| crystal | symmetry | theory | result |
|---|---|---|---|
| Na$_{5}$PoO$_{6}$ | C2/m | hybrid DFT (HSE06) | largest absolute integrated magnetization in any O atomic sphere 0.55 μB |
| Cu$_{3}$Li$_{4}$KCl$_{12}$ | Im$\bar{3}$ | hybrid DFT (HSE06) | largest absolute integrated magnetization in any Cu atomic sphere 0.64 μB |
| CaK$_{2}$AtO$_{6}$ | Fm$\bar{3}$m | hybrid DFT (HSE06) | largest absolute integrated magnetization in any O atomic sphere 0.27 μB |
| AgPd2O4 | C2/m | hybrid DFT (HSE06) | largest absolute integrated magnetization in any Pd atomic sphere 0.56 μB; largest absolute integrated magnetization in any O atomic sphere 0.18 μB |
| Sc$_{3}$LiCl$_{8}$ | R$\bar{3}$m | hybrid DFT (HSE06) | largest absolute integrated magnetization in any Sc atomic sphere 0.53 μB |
| PdCaBa$_{2}$O$_{6}$ | Fm$\bar{3}$m | hybrid DFT (HSE06) | largest absolute integrated magnetization in any Pd atomic sphere 0.49 μB; largest absolute integrated magnetization in any O atomic sphere 0.30 μB |
| PtYRa$_{2}$O$_{6}$ | Fm$\bar{3}$m | hybrid DFT (HSE06) | largest absolute integrated magnetization in any Pt atomic sphere 0.43 μB |
| Ce2AgO2S2 | P-3m1 | hybrid DFT (HSE06) | largest absolute integrated magnetization in any Ce atomic sphere 0.53 μB |
| ScPtRa$_{2}$O$_{6}$ | Fm$\bar{3}$m | hybrid DFT (HSE06) | largest absolute integrated magnetization in any Pt atomic sphere 0.39 μB |
| CdYNa$_{2}$F$_{8}$ | Pmmm | hybrid DFT (HSE06) | largest absolute integrated magnetization in any F atomic sphere 0.31 μB; largest absolute integrated magnetization in any Cd atomic sphere 0.10 μB |
| CaPtSbO6 | P-31c | hybrid DFT (HSE06) | largest absolute integrated magnetization in any Pt atomic sphere 0.38 μB; largest absolute integrated magnetization in any O atomic sphere 0.22 μB |
| MnSrLiBr$_{6}$ | P312 | hybrid DFT (HSE06) | largest absolute integrated magnetization in any Mn atomic sphere 4.21 μB |
| Tl2Ni(SeO3)2 | C2/m | hybrid DFT (HSE06) | largest absolute integrated magnetization in any Ni atomic sphere 1.68 μB |
| RhGaCoO$_{4}$ | P4$_{1}$22 | hybrid DFT (HSE06) | largest absolute integrated magnetization in any Co atomic sphere 2.62 μB |
| CuPb$_{2}$Rb$_{3}$Cl$_{9}$ | P$\bar{3}$m1 | hybrid DFT (HSE06) | largest absolute integrated magnetization in any Cu atomic sphere 0.65 μB |
| Fe$_{2}$CoRbCl$_{8}$ | P$\bar{1}$ | hybrid DFT (HSE06) | largest absolute integrated magnetization in any Fe atomic sphere 4.05 μB; largest absolute integrated magnetization in any Co atomic sphere 2.67 μB; largest absolute integrated magnetization in any Cl atomic sphere 0.19 μB |
| FeCl$_{6}$ | P$\bar{1}$ | hybrid DFT (HSE06) | largest absolute integrated magnetization in any Fe atomic sphere 4.07 μB; largest absolute integrated magnetization in any Cl atomic sphere 0.17 μB |
| K2Hg2NiBr8 | C2/m | hybrid DFT (HSE06) | largest absolute integrated magnetization in any Ni atomic sphere 1.66 μB |
| GaPtBa$_{2}$O$_{6}$ | R$\bar{3}$m | hybrid DFT (HSE06) | largest absolute integrated magnetization in any Pt atomic sphere 0.41 μB; largest absolute integrated magnetization in any O atomic sphere 0.14 μB |
| Fe$_{2}$CaRbCl$_{8}$ | C2/m | hybrid DFT (HSE06) | largest absolute integrated magnetization in any Fe atomic sphere 4.07 μB; largest absolute integrated magnetization in any Cl atomic sphere 0.20 μB |
| AlSrF$_{6}$ | Fm$\bar{3}$m | hybrid DFT (HSE06) | largest absolute integrated magnetization in any F atomic sphere 0.17 μB |
| WVSr$_{2}$O$_{6}$ | C2/m | hybrid DFT (HSE06) | largest absolute integrated magnetization in any V atomic sphere 1.51 μB; largest absolute integrated magnetization in any W atomic sphere 0.35 μB |
| MgCe$_{3}$Rb$_{3}$S$_{8}$ | R$\bar{3}$m | hybrid DFT (HSE06) | largest absolute integrated magnetization in any Ce atomic sphere 0.99 μB |
| CoNiAg$_{2}$F$_{7}$ | Imma | hybrid DFT (HSE06) | largest absolute integrated magnetization in any Co atomic sphere 3.19 μB; largest absolute integrated magnetization in any Ni atomic sphere 1.74 μB |